Simulation summary

Sr₃PbCu₂O₆ in P1, Cm order by SevenNet-l3i5 (machine-learned potential) => relative energy vs. C2 ordering 4.745 meV/atom
Ti₂NbWC₃ in Cm, -1.2% biaxial strain in the (001) plane by r2SCAN (remark: doubtful: the average over energy may be far from the value at the Fermi level itself, and can even change the other way) => D(E) averaged from about 0.2 eV below to about 0.2 eV above E_F 0.366 states/eV per atom
1T-HfSe₂ by optB88-vdW => volume 25.3 Å^3/atom
Mg2AuAlTe4 in I-42m by HSE06 => CBM effective mass 0.14 m₀